Simulation summary

With r2SCAN+rVV10, we obtain for the reaction Ga(C2H5)3(g) → Ga(C2H5)2* + C2H5* (dissociative adsorption; Ga(C2H5)2 goes to the As atom and C2H5 to the Ga atom) at two top atoms that face each other across a trough (bare Ga and bare As) on clean GaAs(110) (1.35 nm² cell) a length of the new Ga-As bond in the product of 2.49 Å and a length of the new C-Ga bond in the product of 2.04 Å.